First-principles data

crystal	system	functional	remark	Hf–O distance (attacked atom to leaving atom) [Å]	internuclear distance r between the target hafnium and the molecule's hydrogen atom that attacks it [Å]	H(attacking)–H(transferred) distance [Å]	O(leaving)–H(transferred) distance [Å]
vitreous HfO₂	reaction Hf-O + H2 → Hf-H + H-O of one molecule with one Hf-O bond, at one 2.17 Å bond picked as typical, with the attacked Hf bonded to 7 O, and the leaving O to 4 Hf at angles of 101°, 106° and 130° to the bond, with the molecule beside it, before it reacts	r²SCAN+rVV10	a learned potential made the glass	2.17	3.09	0.75	3.55